Simulation summary

## bare Ir(111), surface Ir atom (bonded to 9 Ir, and to 2 C of the adsorbate; 0.2 Å above the adsorbate-free surface's top heavy atom) beside intact adsorbed CpH, coverage 0.98 per nm²
RPBE ΔSCF on r2SCAN+rVV10 geometries results
remark: its lab check passed, but had no case like this
binding energy Eb of the iridium 4f7/2 level with respect to the Fermi energy after calibration to one experimental line: 60.63 eV
Ir 4f7/2 chemical shift referenced to the substrate's own Ir 4f7/2 line: -0.18 eV